ωB97M-V//PBE0-D3(BJ) gives the gas-phase reaction WO2(OiPr)2 → WO2H(OiPr) + Me2CO (remark: not checked against measurements) an enthalpy change of the reaction at 298 K of 163.7 kJ mol⁻¹, a Gibbs free energy of reaction at 298 K and 1 bar of 106 kJ mol⁻¹, a Gibbs free energy of reaction at 500 K and 1 bar of 66 kJ mol⁻¹ and a Gibbs free energy of reaction at 700 K and 1 bar of 26 kJ mol⁻¹.
HSE06 on r2SCAN geometries predicts that an In atom (bonded to 6 O; 3.05 Å from the defect) at interstitial H (charge -1; as a hydroxyl; nearest metals In at 2.4 Å, In at 2.5 Å, Ga at 2.8 Å, In at 2.9 Å and In at 3.0 Å) in amorphous In-Ga oxide (In:Ga = 1:1) (remark: such values missed their lab check, which had only other elements; a learned potential made the glass; it may ionize in a larger cell; metals trap two of the electrons, and in HSE06 such forms are almost never as stable as charge +1; includes a lasting rearrangement of the glass) has a C_Q (e²qQ/h) of ¹¹⁵In of -181 MHz.
r2SCAN+rVV10 predicts that a C atom (in C14H17Ru; bonded to H, 2 C and Ru; one of 7 alike) of the adsorbed product of the step Ru(EtCp)2 → C14H17Ru* + H* (Ru(EtCp)2 dissociates at a C-H bond of an ethyl's CH3) on adsorbate-free Ir(111) (adsorbed at an areal density of 0.98/nm²) (remark: the product may have lower forms) has a d_C-H of 1.08 Å, a minimum bond distance r<sub>min</sub>(C–C) of 1.42 Å, a C-C bond length (max) of 1.43 Å, a d_C-Ru of 2.20 Å and a height above the topmost non-hydrogen atom of the adsorbate-free surface of 4.2 Å.
harmonic transition-state theory on RPBE//rev-vdW-DF2 gives SiCl<sub>3</sub>OH(ads) → SiCl<sub>3</sub>(ads) + OH(ads) on Si-terminated t-MoSi<sub>2</sub>(112) a log10(k<sub>rev</sub>/s⁻¹) at 300 °C, per site at unit coverages of -6.3 and a log10 of the reaction probability per gas-surface collision at 300 °C of -15.8.
r2SCAN gives N on O's site in amorphous In-Zn oxide (In:Zn = 1:3) (at an O site originally bonded to Zn at 1.96 Å, Zn at 1.96 Å, Zn at 2.00 Å, Zn at 2.05 Å) (remark: a learned potential made the glass; not checked against measurements, and a related check on crystals missed; a single hole may be bound too weakly; one site in one model; the holes would rather be in the valence band) a correlation energy U of 0.78 eV.
HSE06 predicts that a defect pair of a substitutional Hf impurity at the In site and the Ga vacancy in InGaZnO<sub>4</sub> in P2/m (chemically ordered cations, lowest-energy relaxed structure in each charge state) (remark: the supercell may bias an open shell's anisotropy; not checked against measurements) has a lowest principal elastic dipole moment at charge -1 and E<sub>F</sub> = E<sub>v</sub> (positive sign: defect expands the lattice) of 0.0 eV, an intermediate principal double-force moment of the defect (elastic dipole, positive = expansive), charge -1, Fermi level at the top of the valence band of 4.5 eV and a P<sub>max</sub>(q = -1, E<sub>F</sub> = E<sub>VBM</sub>), largest eigenvalue of the elastic dipole tensor (positive = expansion) of 9.1 eV.
RPBE//r2SCAN+rVV10 predicts that the etch step (*Si)2(*SiH)Si(OH) + H2O(g) + H2O(g) → (*Si)(*SiH)Si(OH)2 + *SiH + H2O(g) (H2O breaking the Si-Si back bond, with a second H2O as the proton's relay) on (2×1)-reconstructed Si(100) with OH/H-capped dimers (one of each per dimer), every OH on the same side of the row (1.18 nm² supercell) (remark: r2SCAN+rVV10 missed its lab check on barriers; a higher saddle may lie on the way) has an E<sub>a</sub> from the adsorbed state of 2.02 eV, a TS energy relative to separated reactants of 1.48 eV and an E<sub>a</sub>,rev (from the adsorbed products) of 1.30 eV.
r2SCAN+rVV10 gives a polar o-phase (Pca21) HfO<sub>2</sub> (111) film with 5 layers of metal ions and vacuum on both sides (polar axis along c, under +1.5% biaxial strain, clean surfaces) (remark: not checked against measurements) a mean bond distance from O to its 2 nearest-neighbor cations at the surface the polarization points toward of 2.02 Å, an average Bader charge of O_2c on the P+ surface of -1.29 e, a mean bond distance from O to its 3 nearest-neighbor cations at the surface the polarization points toward of 2.15 Å, an average Bader charge of O_3c on the P+ surface of -1.34 e, a mean bond distance from O to its 4 nearest-neighbor cations at the surface the polarization points toward of 2.19 Å and an average Bader charge of O_4c on the P+ surface of -1.35 e.
ωB97M-V/SMD//B3LYP-D4 predicts that the third intermediate in the aqueous cleavage of the Si-O bond of SiF3-OSi(NH2)3 (a cluster model of silicon oxynitride) by acid hydrolysis with H3O⁺ (3 further explicit waters, etchant at 1 mol/L, associative path; at this point: adduct) has a WBI(Si–O_leaving) of 0.35, an IAO partial charge of the central Si of 2.03 e and a net atomic charge of the leaving O from IAO population analysis of -0.87 e.
ωB97M-V//ωB97X-D3(BJ) gives gaseous Ir(SiH3)(CO)2 (name: dicarbonyl(silyl)iridium) (remark: not checked against measurements) a vertical ionization energy of 8.34 eV, an adiabatic ionization potential of 7.79 eV, an electron affinity (vertical) of 1.57 eV, an adiabatic EA of 1.83 eV and a VDE (anion) of 2.08 eV.
r2SCAN+rVV10 predicts that Y substituting for Hf paired with an O vacancy at the 180° domain wall on (010) in polar orthorhombic (Pca2₁) HfO<sub>2</sub> (Pbca-type DW (tetragonal-mode reversal, no polar-layer shift), charge state +1, complex at (0, 0, 0) and (-0.25, -0.25, -0.25) of the nonpolar parent, 3-coordinate O site, 53 Å² of DW per complex) has a minimum bond length at Y in the minimum-energy configuration at the domain wall of 2.22 Å, a Bader partial charge of the yttrium atom at its most favorable site at the domain wall of 2.27 e, a shortest bond distance around Y in the more stable domain of 2.23 Å and a q<sub>Bader</sub>(Y) in the preferred domain of 2.27 e.
optB88-vdW//r2SCAN+rVV10 predicts that triethylaluminium adsorbed on clean copper (111) surface (surface cell area 0.88 nm²) (remark: not checked against measurements; crowded by its periodic images) has an energy change on adsorption of the intact molecule (negative if bound) of -1.10 eV.